| Compound | Symmetry | System | Method | Remark | Result |
|---|---|---|---|---|---|
| BP (boron phosphide) | - | (10-10)-oriented slab, ~8 Å thick, outermost B replaced by Ga | PBEsol | - | vacuum work function 4.5 eV |
| VF4 (vanadium tetrafluoride) | - | O atom occupying a F lattice site (1-fold site) in a sheet, 12.5% O-doped | LDA | doubtful | ionisation energy 7.7 eV |
| AlC2V | #186 | N atom occupying a C lattice site (next to 1 Al and 3 V), 6.25% N-doped | PBEsol | doubtful | M_tot per cell 0.250 μB; maximum atom-resolved spin moment 0.066 μB |
| HfMoN2 | #187 | neutral N vacancy defect, 36-atom supercell | r2SCAN+SOC | - | density of states within about 0.4 eV of the Fermi energy 0.444 states/eV per atom |